Calculated properties

At the LDA level, polar orthorhombic (Pca21) HfO2 with Sr on 3.12% of the cation sites and compensating vacancies on 1.56% of the O sites ((001) film at -2% biaxial strain, one quasi-random Hf31SrO63 cell, uniform polarization reversal through the tetragonal structure) (remark: the same calculation in r2SCAN+rVV10 missed its lab check; the tetragonal structure is distorted; real films switch at far lower fields) shows an intrinsic coercive field from the path's steepest slope (forward) of 18.1 MV/cm and an intrinsic coercive field from the path's steepest slope (backward) of 9.2 MV/cm.
According to r2SCAN+rVV10, polar orthorhombic (Pca21) Hf0.75Zr0.25O2 with uncompensated vacancies on 1.56% of the O sites (stress-free, one quasi-random Hf24Zr8O63 cell, uniform polarization reversal with the polar and spacer layers swapping roles) (remark: this method missed its lab check; another path to the same state is lower; real films switch at far lower fields) has an intrinsic coercive field from the path's steepest slope (forward) of 17.5 MV/cm and an intrinsic coercive field from the path's steepest slope (backward) of 16.6 MV/cm.
At the r2SCAN level, polar orthorhombic (Pca21) Hf0.5Zr0.5O2 with Y on 6.25% of the cation sites, Ce on 3.12% of the cation sites and compensating vacancies on 1.56% of the O sites (stress-free, one quasi-random Zr15Hf14Y2CeO63 cell, uniform polarization reversal through the tetragonal structure) (remark: the same calculation in r2SCAN+rVV10 missed its lab check; real films switch at far lower fields) shows an intrinsic coercive field from the path's steepest slope (forward) of 10.0 MV/cm and an intrinsic coercive field from the path's steepest slope (backward) of 7.4 MV/cm.
At the LDA level, wurtzite Al0.75Sc0.25N with O on 6.25% of the anion sites and compensating vacancies on 2.08% of the cation sites (stress-free, one quasi-random Al35Sc12N45O3 cell, uniform polarization reversal through the layered hexagonal structure) (remark: the same calculation in r2SCAN+rVV10 missed its lab check; real films switch at far lower fields) shows an intrinsic coercive field from the path's steepest slope (forward) of 14.9 MV/cm and an intrinsic coercive field from the path's steepest slope (backward) of 13.0 MV/cm.
According to LDA, wurtzite-structure GaN containing 12.5 at.% calcium and 12.5 at.% zirconium relative to total cations (zero external stress, single Ga36Ca6Zr6N48 SQS cell, concerted ferroelectric switching via layered hexagonal geometry) (remark: the same calculation in r2SCAN+rVV10 missed its lab check; real films switch at far lower fields) has an intrinsic coercive field from the path's steepest slope (forward) of 22.8 MV/cm and an intrinsic coercive field from the path's steepest slope (backward) of 23.2 MV/cm.
According to r2SCAN, ZrO2 (polar orthorhombic, No. 29) doped with Sc and Ta on 3.12% and 3.12% of the cation sites respectively (σ = 0, one Zr30ScTaO64 SQS supercell, coherent polarization reversal with polar/spacer layer exchange) (remark: the same calculation in r2SCAN+rVV10 missed its lab check; another path to the same state is lower; real films switch at far lower fields) has an intrinsic coercive field from the path's steepest slope (forward) of 12.2 MV/cm and an intrinsic coercive field from the path's steepest slope (backward) of 12.1 MV/cm.
According to r2SCAN+rVV10, wurtzite GaN doped with 8.33% Lu on the cation sites (biaxially strained (-1%) (0001) film, single Ga44Lu4N48 SQS, coherent polarization reversal through the layered hexagonal phase) (remark: this method missed its lab check; real films switch at far lower fields) has an intrinsic coercive field from the path's steepest slope (forward) of 44.8 MV/cm and an intrinsic coercive field from the path's steepest slope (backward) of 44.9 MV/cm.
According to PBEsol, polar orthorhombic (space group No. 29, Pca2_1) Hf0.5Zr0.5O2 containing W on 12.5% of cation sites and compensating cation-site vacancies on 6.25% of cation sites (zero stress, single Zr14Hf12W4O64 SQS, homogeneous polarization switching via Pbcm, O ions crossing the cation planes) (remark: the same calculation in r2SCAN+rVV10 missed its lab check; the polar phase is strongly distorted; real films switch at far lower fields) has an intrinsic coercive field from the path's steepest slope (forward) of 26.6 MV/cm and an intrinsic coercive field from the path's steepest slope (backward) of 23.8 MV/cm.
According to LDA, ZrO2 (polar orthorhombic Pca2₁) doped with Pb on 3.12% of the cation sublattice and charge-balanced by vacancies on 1.56% of O sites (σ = 0, one Zr31PbO63 SQS supercell, coherent polarization reversal with polar/spacer layer exchange) (remark: the same calculation in r2SCAN+rVV10 missed its lab check; real films switch at far lower fields) has an intrinsic coercive field from the path's steepest slope (forward) of 9.1 MV/cm and an intrinsic coercive field from the path's steepest slope (backward) of 6.8 MV/cm.
According to r2SCAN+rVV10, wurtzite GaN with Sc on 41.7% of the cation sites, with the dopants confined to every second basal plane (stress-free, Ga28Sc20N48 cell, uniform polarization reversal through the layered hexagonal structure) (remark: this method missed its lab check; real films switch at far lower fields) has an intrinsic coercive field from the path's steepest slope (forward) of 18.3 MV/cm and an intrinsic coercive field from the path's steepest slope (backward) of 18.3 MV/cm.
According to r2SCAN+rVV10, polar orthorhombic (Pca21) HfO2 with Nb on 3.12% of the cation sites and N on 1.56% of the anion sites (stress-free, one quasi-random Hf31NbO63N cell, uniform polarization reversal through the tetragonal structure) (remark: this method missed its lab check; real films switch at far lower fields) has an intrinsic coercive field from the path's steepest slope (forward) of 18.6 MV/cm and an intrinsic coercive field from the path's steepest slope (backward) of 20.7 MV/cm.
According to r2SCAN+rVV10, Pca2₁ HfO2 with an uncompensated oxygen-vacancy concentration of 1.56% of the O sublattice ((001) film at +2% biaxial strain, Hf32O63 cell, uniform polarization reversal with oxygen crossing the cation planes, through Pbcm) (remark: this method missed its lab check; real films switch at far lower fields) has an intrinsic coercive field from the path's steepest slope (forward) of 15.9 MV/cm and an intrinsic coercive field from the path's steepest slope (backward) of 15.9 MV/cm.
According to r2SCAN, wurtzite GaN doped with 16.7% Lu on the cation sites (biaxially strained (+1%) (0001) film, single Ga40Lu8N48 SQS, coherent polarization reversal through the layered hexagonal phase) (remark: the same calculation in r2SCAN+rVV10 missed its lab check; real films switch at far lower fields) has an intrinsic coercive field from the path's steepest slope (forward) of 33.4 MV/cm and an intrinsic coercive field from the path's steepest slope (backward) of 33.7 MV/cm.
According to r2SCAN, wurtzite GaN with Y on 8.33% of the cation sites ((0001) film at -2% biaxial strain, one quasi-random Ga44Y4N48 cell, uniform polarization reversal through the layered hexagonal structure) (remark: the same calculation in r2SCAN+rVV10 missed its lab check; real films switch at far lower fields) has an intrinsic coercive field from the path's steepest slope (forward) of 48.1 MV/cm and an intrinsic coercive field from the path's steepest slope (backward) of 48.9 MV/cm.
At the r2SCAN level, polar orthorhombic (Pca21) HfO2 ((001) thin film, +2% biaxial misfit strain, collective polarization reversal with the roles of the polar and spacer layers interchanged) (remark: the same calculation in r2SCAN+rVV10 missed its lab check; real films switch at far lower fields) shows an intrinsic coercive field from the path's steepest slope (forward) of 45.5 MV/cm and an intrinsic coercive field from the path's steepest slope (backward) of 27.2 MV/cm.
According to r2SCAN, polar orthorhombic (Pca2_1) ZrO2, Al on 3.12% of cation sites, Ga on 3.12% of cation sites, compensating O vacancies on 1.56% of O sites (σ = 0, one Zr30AlGaO63 SQS supercell, coherent polarization reversal with polar/spacer layer exchange) (remark: the same calculation in r2SCAN+rVV10 missed its lab check; real films switch at far lower fields) has an intrinsic coercive field from the path's steepest slope (forward) of 4.5 MV/cm and an intrinsic coercive field from the path's steepest slope (backward) of 2.5 MV/cm.